First-principles data

When the $\mathrm{F_{O}}$-$\mathrm{F_{O}}$ associate in alpha-quartz silicon dioxide in No. 154 (q = -1, S = 1/2, approximately C1 symmetry) is calculated with r2SCAN on HSE06 geometries (remark: this charge is never the stable one), the integrated spin density summed over all F sites is 0.03 electrons, the integrated spin density summed over all O sites is 0.28 electrons and the integrated spin density summed over all Si sites is 0.69 electrons.